First-principles data

With BEEF-vdW, we obtain for the Mn3Pt(311) surface (Pm-3m, No. 221) (d_slab = 6.5 Å) (remark: doubtful) a density of electronic states g(E) within roughly 0.2 eV on either side of the Fermi level of 1.089 states/eV per atom, a degree of spin polarisation around EF of -6.09 % and a highest spin moment of any atom of 3.759 Bohr magnetons.
Calculations on Mg2Sc2Ag3 (R-3m) with BLYP yield a density of electronic states g(E) within roughly 0.2 eV on either side of the Fermi level of 0.571 states/eV per atom.
Calculations on the Fe5Al4Si(101) surface (P4/mmm, No. 123) (d_slab = 5.5 Å) with DFT (PBEsol) yield a density of electronic states g(E) within roughly 0.2 eV on either side of the Fermi level of 0.715 states/eV per atom, a degree of spin polarisation around EF of -35.01 % and a highest spin moment of any atom of 2.732 Bohr magnetons.
With DFT (PBEsol), we obtain for the Ba2RhPdGa(101) surface (P4/nmm, No. 129) (d_slab = 8.5 Å) a density of electronic states g(E) within roughly 0.2 eV on either side of the Fermi level of 0.562 states/eV per atom.
With PBEsol+D3(BJ), we obtain for Cu4Al3 (R3m) a density of electronic states g(E) within roughly 0.2 eV on either side of the Fermi level of 0.232 states/eV per atom.
With MS-B86bl, we obtain for Sc3NiC4 (Immm, No. 71) a density of electronic states g(E) within roughly 0.2 eV on either side of the Fermi level of 0.238 states/eV per atom.
With r2SCAN meta-GGA, we obtain for the HfZrCN(100) surface (I-4m2, No. 119) (d_slab = 4.6 Å) (remark: doubtful) a density of electronic states g(E) within roughly 0.2 eV on either side of the Fermi level of 0.342 states/eV per atom.
With DFT (PBEsol), we obtain for the (001) surface of ZrIr2 (I41/amd) (18.5 Å film) a density of electronic states g(E) within roughly 0.2 eV on either side of the Fermi level of 0.750 states/eV per atom.